Simulation summary

gas-phase reaction Ti(C5Me5)Et3 → Ti(C5Me5)HEt2 + C2H4; PBE0-D3(BJ) (remark: not checked against measurements); ΔH‡ (298 K), one step 145.2 kJ/mol; single-step entropy of activation, ΔS‡, at 298 K and 1 bar -6 J/(mol K)